Calculated properties

| crystal | symmetry | case | functional | net spin moment of the cell [μB] | largest spin moment on one atom [μB] |
|---|---|---|---|---|---|
| SiCO₄ | C222₁, orthorhombic | N at the O position (N_O) (site 1 of 2), dopant: N, 12.5% | PBEsol | 1 | 0.795 |